Q: What does PET-MAD-S 1.6 (machine-learned potential) give for Au2ZnSnS4 in #121?
A: The formation energy is -0.33 eV per atom.

Q: What does BEEF-vdW give for Ta2Mn4GeSi in #123 (remark: doubtful)?
A: The formation energy is -0.24 eV per atom.